Simulation summary

Ge5As3 (space group P4/mmm), P4/mmm order with 58% unlike pairs; WC (remark: doubtful: it includes the strain energy of another functional's geometry); energy relative to the Pm-3m order: 9.001 meV/atom